Simulation summary

When MoW2S9 (space group Cmmm) (at 4 GPa) is calculated with PBEsol, the atomic volume is 25.9 Å³ per atom.
We ran r²SCAN on CoNiAl (space group F-43m) and found that its atomic volume is 13.6 Å³ per atom.
When the Li-Ru-Sc compound LiRuSc₂ (space group Fm3̄m, #225) is calculated with r²SCAN, the atomic volume is 17.3 Å³ per atom.
We ran Stillinger-Weber (force field) on ZnCd₂Hg₃S₃Te₃ (space group Cm, #8) (-0.5% biaxial strain in the (001) plane) and found that its atomic volume is 28.1 Å³ per atom.